Computed values

When SrMg4AsP7 (P1) is calculated with r2SCAN meta-GGA, the direction-averaged hole mass mh (harmonic mean) is 0.623 m_e, the frequency of the highest optical mode at Γ in the computed cell is 520.5 cm-1 and the alloy formation enthalpy from the Cm parent compounds Sr5AsP7 and Mg5AsP7 is 12.76 meV/atom.